When SrPbAsI (space group Pmm2, No. 25) is calculated with PBE+D3(BJ), the calculated smallest direct gap is 1.126 eV. We ran DFT (PBEsol) on Ga3Al2Sb5 (space group R3m) (remark: doubtful: the gap is so narrow that the bands may be inverted) and found that its mean electron effective mass is 0.02 m_e.